amorphous InGaZnO4 with a low mass density of 4.75 g cm⁻³, O atom (bonded to 1 In, 1 Ga and 1 Zn; 3.19 Å from the defect) at interstitial H (charge -1; as a hydroxyl; nearest metals Ga at 2.4 Å, In at 2.5 Å, Zn at 2.7 Å, In at 2.9 Å and In at 3.0 Å) by DFT (r2SCAN) (remark: not checked against measurements; a learned potential made the glass; metals trap two of the electrons, and in HSE06 such forms are almost never as stable as charge +1; without the cell's charged background, about 0.2 eV higher per unit of positive charge; with the core hole its sign may differ) => initial-state O 1s core-level shift (CLS) from the mean O binding energy in the defect-free film -0.39 eV, O 1s BE shift (initial state only, same atom, defective minus pristine) -0.28 eV